GW (G0W0@PBEsol) gives MgZnSe2 [R3m] (+0.8% biaxial strain in the (10-10) plane) a theoretical band-gap energy of 2.62 eV.
LDA predicts that VWTa2S8 [Imm2, #44] has a theoretical band-gap energy of 0.00 eV.
HSE06 predicts that PdBa2S [Fd-3m, #227] has a theoretical band-gap energy of 1.35 eV.
mBEEF gives C8H24N6NiO4 [P-1] a theoretical band-gap energy of 2.03 eV.
r²SCAN+D3(BJ) gives PbCdAs2 [Ama2, #40] a theoretical band-gap energy of 0.00 eV.
HSE12s gives ZrSnTe4 [Imm2] a theoretical band-gap energy of 0.00 eV.
r2SCAN predicts that Cu4Ni3Rh [I4/mmm, #139] (at 15 GPa) has a theoretical band-gap energy of 0.00 eV.
HSE06 predicts that Zn8Cd3 [C2/m, #12] has a theoretical band-gap energy of 0.00 eV.
HSE06+D3(BJ) gives PbSeS [P-4m2, #115] a theoretical band-gap energy of 0.00 eV.
r²SCAN+SOC gives GaPt3Y4 [Pmm2, #25] a theoretical band-gap energy of 0.00 eV.
TM predicts that Zn2HgMgO4 [I-42m, #121] has a theoretical band-gap energy of 0.26 eV.
HSE06 gives InAl4PAs4 [Imm2] a theoretical band-gap energy of 2.00 eV.